With r2SCAN+rVV10, we obtain for the reaction Zr(NMe2)4 → Zr(NMe2)3* + NMe2* (Zr(NMe2)4 = tetrakis(dimethylamido)zirconium) at a full inhibitor layer of acetylacetone (enol) (bound by Hacac → C5H7O2* + ½ H2; 2.7 per nm²) on Cu(111) (clean surface) (surface cell area 1.48 nm²) (remark: not checked against measurements; a product has no bond to the surface, and might desorb; includes a rearrangement of the surface; the inhibitors move aside, over an unknown barrier) a reaction energy (from the separated reactants to the adsorbed products) of -1.52 eV. With PBE0-D3(BJ)/SMD//B3LYP-D4, we obtain for the aqueous cleavage of the Si-N bond of Si(OH)3-NHBH2 (a cluster model of SiBN) by water (3 further explicit waters, in pure water, associative path) (remark: this method missed its lab check; in ωB97M-V/SMD it lies below a neighboring minimum, so is no barrier from that side) a Gibbs energy of the first transition state relative to the separated reactants (Si-O forms and 2 H transfers, 25 °C) of 85.6 kJ/mol. With PBE0-D3(BJ)/SMD//B3LYP-D4, we obtain for the aqueous oxidation of the Ge-Ge bond of GeH3-GeH3 (a cluster model of germanium) by H2O2 (3 additional explicit water molecules, 1 M etchant, single-step oxidation) (remark: this method missed its lab check; B3LYP-D4 and ωB97M-V disagree, so the saddle may be misplaced; ωB97M-V's barriers for Ge and SiGe are far above those from measured etch rates) a Gibbs energy barrier at 25 °C (largest rise from the reactants or any minimum reached first) of 156.2 kJ/mol and a log10 of the Eyring rate per bond in s⁻¹ (25 °C, 1 mol/L of etchant) of -14.6. With r2SCAN+rVV10, we obtain for the reaction SiH4(g) → SiH3* + H* (dissociative adsorption) at two neighbouring top atoms (bare C and bare C) on otherwise H-terminated 4H-SiC(000-1) (0.98 nm² supercell) a length of the new Si-C bond in the product of 1.86 Å and a length of the new H-C bond in the product of 1.10 Å. With hybrid DFT (HSE06), we obtain for FeSi-type ZrSb (structure optimized with r2SCAN) a product ρλ of resistivity and mean free path (constant mean free path) of 18.9 ×10⁻¹⁶ Ω m². With LC-ωPBE-D3(BJ)/SMD//B3LYP-D4, we obtain for the aqueous reaction H3PO4 + Si(OH)2(NHSiH3)(CH2SiH3) → SiH3(NH2) + Si(OH)2(CH2SiH3)(OP(O)(OH)2) (undissociated molecules at 1 mol/L in pure water, no explicit solvent) (remark: checked against only a few measurements) a Gibbs energy of reaction at 25 °C of -34.7 kJ/mol. Calculations on aqueous Si-Ge scission with HF2⁻ as the etching species (SiH(GeH3)F-GeH3 cluster for SiGe) (explicit solvation by 3 further H2O, 1 mol dm⁻³ etchant, by an associative mechanism) with ωB97M-V/SMD//B3LYP-D4 (remark: this method missed its lab check) yield a Gibbs energy of the product complex relative to the separated reactants (25 °C) of -99.1 kJ/mol. With HSE06 ΔSCF, we obtain for a Si atom (bonded to 4 C at 1.84 to 1.91 Å; 1.8 Å from the defect's centre; 1.1 Å into the 4H-SiC from the interface) at a C dangling bond (backed by three Si) (charge 0; spin moment 1 μB; 1.4 Å into the 4H-SiC from the interface) in a stack of 4H-SiC(1-100)/SiO2 interface structure (remark: atoms' shifts narrowly missed their lab check; one small model of the interface; the mean of any spin-split line; the frozen core made Si's shifts 12% too large in test molecules) a core-level Si 2p binding-energy shift (relative to the mean line inside the 4H-SiC without the defect) of 0.09 eV. With r2SCAN+rVV10 on rev-vdW-DF2 geometries, we obtain for an ordered monolayer of the sulfonic acid C6H6O3S (R-SO3H → RSO3* + H*, R = phenyl, H* on a surface anion) on clean alpha-Al2O3 (0001) (molecules packed at 2.56 per nm², 1 to a cell) (remark: this kind of calculation missed its lab check; such changes were mostly too negative) a change in work function on coating (the step in the vacuum level, with no band bending) of 0.29 eV. With LAK ΔSCF on r2SCAN geometries, we obtain for a hydroxyl's O at interstitial H (charge -1; with two electrons trapped on metals) in amorphous InGaZnO4 of low density (4.75 g/cm³) (remark: a learned potential made the glass; without the cell's charged background, about 0.2 eV higher per unit of positive charge; some sites may ionize in a larger cell; some sites include a lasting rearrangement of the glass; most sites are probably less stable than at charge +1) a core-level O 1s binding-energy shift (relative to its element's mean in the defect-free film, mean over the 6 sites where it's bonded to 1 In and 1 Zn) of 0.68 eV and a core-level O 1s binding-energy shift (relative to its element's mean in the defect-free film, mean over the 3 sites where it's bonded to 1 In and 2 Zn) of 1.73 eV. With r2SCAN+rVV10, we obtain for a free-standing (100) film of 2 cation layers cut from polar orthorhombic (Pca21) HfO2 (polar axis c, with 2 × (O replaced by 2 F) on each face per 25 Å² cell) (remark: not checked against measurements; the k-mesh can miss a band edge) an ionisation energy (mean of both faces) of 9.82 eV, an electron affinity (mean of both faces) of 4.28 eV and a calculated band gap (counting any surface states) of 5.54 eV. With scalar-relativistic Hartree-Fock, we obtain for a pair of neutral B and K atoms in vacuum (energies in the center-of-mass system, classical scattering by the repulsive branch of the lowest state identified) (remark: not checked against measurements) a momentum-transfer cross section (at 100 eV) of 2.10 Å², a momentum-transfer cross section (at 300 eV) of 1.06 Å², a momentum-transfer cross section (at 1000 eV) of 0.406 Å² and a momentum-transfer cross section (at 3000 eV) of 0.151 Å². Calculations on the (331) facet of titanium nitride (TiN) in Fm-3m, No. 225 (miscut from nitrogen-terminated (111), not reconstructed, second most favorable edge in PBEsol at the middle of the chemical potential range, most undercoordinated atom N with 2 neighbors, 0.33 N atoms per period above the bulk-plus-terrace count) with DFT (PBEsol) (remark: not checked against measurements) yield a work function of 7.42 eV. In experiments on TiN (Fm-3m), the work function is 4.7 eV. With DFT (r2SCAN), we obtain for an In atom (bonded to 4 O and 1 H; to 5 O without the defect; 1.96 Å from the defect) at interstitial H (charge -1; as H on metal; nearest metals Zn at 1.7 Å, In at 2.0 Å, Zn at 2.7 Å, In at 2.8 Å and In at 3.2 Å) in amorphous InZnO_x (In/Zn = 2/1) (remark: not checked against measurements; a learned potential made the glass; usually not the lowest form at this charge; without the cell's charged background, about 0.2 eV higher per unit of positive charge; with the core hole its sign may differ) an initial-state In 1s binding-energy shift (relative to its element's mean in the defect-free film) of 0.27 eV and an initial-state In 1s binding-energy shift (relative to the same atom without the defect) of -0.03 eV. With ωB97X-D3(BJ), we obtain for gaseous SnF2Br2⁺ (doublet, cation of: dibromodifluorotin) a Hirshfeld charge on the Sn atom of 0.88 e, a Hirshfeld charge on each F atom of -0.19 e, a Hirshfeld charge on each Br atom of 0.25 e, a Hirshfeld spin population on the Sn atom of 0.01, a Hirshfeld spin population on each F atom of 0.00 and a Hirshfeld spin population on each Br atom of 0.50. Calculations on a surface N atom (bonded to 3 Si; 1.2 Å below the surface's top heavy atom; one of 3 alike) of β-Si3N4(0001) with 6.0 OH and 6.0 NH per nm² with HSE06 ΔSCF on r2SCAN+rVV10 geometries (remark: its lab check passed, but had no case like this; the surface is metastable, as it has a lower form) yield a core-level N 1s binding energy (from the vacuum level, calibrated to one measured line) of 403.03 eV and a core-level N 1s binding-energy shift (relative to the substrate's own line) of 0.13 eV. With hybrid DFT (HSE06), we obtain for Zn at an interstitial site in rhombohedral germanium telluride a distance from the Zn atom to its nearest neighbour, Ge (charge +2) of 2.50 Å and a distance from the Zn atom to its nearest neighbour, Ge (charge 0) of 2.44 Å. With r2SCAN-D4//ωB97X-D3(BJ), we obtain for the gas-phase silylation CoCp(CO)2 + SiH4 → Co(SiH3)(CO)2 + CpH (remark: not checked against measurements; a ground state's spin is unsure) a reaction enthalpy at 298 K of 234.4 kJ/mol. With rev-vdW-DF2, we obtain for Au_4 on the (101) surface of α-cristobalite SiO2 bearing 4.9 F atoms per nm² (unreacted with the surface) (remark: the same calculation in r2SCAN+rVV10 missed its lab check; the flat form isn't level) an energy of the heaped or upright form less the flat-lying form of -0.05 eV. Calculations on gaseous Hf(MeCp)Me3 with PBE0-D3(BJ) yield a shortest Hf-C distance (centre to ligand) of 2.216 Å, a longest Hf-C distance (centre to ligand) of 2.519 Å, an intrinsic atomic orbital charge on the central Hf of 1.47 e and a Bader charge on the central Hf of 2.27 e. Calculations on the reaction Zr(NH3)2* + 4 F* → ZrF4(NH3)2(g) at the added Zr atom (originally bonded to 6 F) on β-ZrF4(100) plus one ZrF4 formula unit (1.54 nm² supercell) with rev-vdW-DF2//r2SCAN+rVV10 (remark: not checked against measurements) yield a desorption energy of the etch product of 2.41 eV. Calculations on an In atom (bonded to 6 O; 3.81 Å from the defect) at an O vacancy holding one H (charge +1; as H on metal; the missing O was bonded to 2 In, 1 Ga and 1 Zn; nearest metals Zn at 2.0 Å, In at 2.1 Å, Ga at 2.3 Å, In at 2.5 Å and Zn at 3.2 Å) in amorphous In-Ga-Zn oxide (In:Ga:Zn = 3:1:2) with DFT (r2SCAN) (remark: such values missed their lab check, which had only other elements; a learned potential made the glass) yield a quadrupole coupling C_Q of ¹¹⁵In of -136 MHz and a field-gradient asymmetry η of 0.73. Calculations on Re at the Σ17 (530)[001] symmetric tilt boundary in bcc Mo (solute coverage of one atom per 0.87 nm²) with DFT (r2SCAN) (remark: this method missed its lab check) yield a segregation energy from a substitutional site in bulk Mo (negative if bound) (most stable site) of -0.31 eV. With r2SCAN+rVV10 on rescaled rev-vdW-DF2 geometries, we obtain for Ni substituting for one Al atom at a depth of 4.1 Å in Al/Co-terminated CoAl(110) (remark: the same calculation in rev-vdW-DF2 missed its lab check on pure metals; the slab may have a lower magnetic state) a substitution energy (Ni taken from ferromagnetic solid Ni, Al returned to solid Al) of 2.08 eV.